DFT results

crystal, symmetry, system, functional, remark, surface energy [J/m2]
Ba₂CdAsBi, Cmc2₁, "(110) slab, thickness t = 9.1 Å", HISS, doubtful: it includes the strain energy of another functional's geometry, 0.62
VPt₄, I4/m, "(101) slab, thickness t = 9.8 Å", r2SCAN+SOC, doubtful: it includes the strain energy of another functional's geometry, 2.44
Pd₂Au₂Al, I4/mmm, "(101) slab, thickness t = 8.6 Å", optB88-vdW, doubtful: it includes the strain energy of another functional's geometry, 1.57
AgSn₂Sb, R-3m, "(11-20) slab, thickness t = 4.2 Å", DFT-r2SCAN, -, 0.40
TaPd₂, I4/mmm, "(001) slab, thickness t = 16.7 Å", DFT-r2SCAN, -, 2.18
ScCoPtGa, F-43m, "(110) slab, thickness t = 8.7 Å", DFT-PBEsol, -, 1.53
LiYbCu₂P₂, P-3m1, "(10-10) slab, thickness t = 3.4 Å", SevenNet-0 (machine-learned potential), -, 1.31
Sr₂AuCu, P2₁/m, "(010) slab, thickness t = 6.7 Å", PET-MAD-S 1.6 (machine-learned potential), -, 0.69
Ta₂VC₂, R-3m, "(11-20) slab, thickness t = 6.1 Å", r2SCAN+SOC, doubtful: it includes the strain energy of another functional's geometry, 3.59
AuZnGe, F-43m, "(110) surface, 4.3 Å film", DFT-r2SCAN, -, 0.85
MgScGa, P63/mmc, "(10-10) surface, 16.4 Å film", HSE12s, doubtful: it includes the strain energy of another functional's geometry, 1.67
CaCoF₄, I4₁/a, "(001) slab, thickness t = 8.2 Å", DFT-PBEsol, -, 0.51
RuIr2Si2, P-3m1, "(0001) surface, 10.2 Å film", DFT-PBEsol, -, 2.30
Hf₂RuAu₆, C2/m, "(001) slab, thickness t = 12.4 Å", r2SCAN+SOC, doubtful: it includes the strain energy of another functional's geometry, 1.54
CdSnAsSb, R3m, "(11-20) slab, thickness t = 4.4 Å", MS-PBEl, doubtful: it includes the strain energy of another functional's geometry, 0.32
V2AuS4, Imm2, "(110) surface, 12.3 Å film", PET-OMAD-S (machine-learned potential), -, 1.13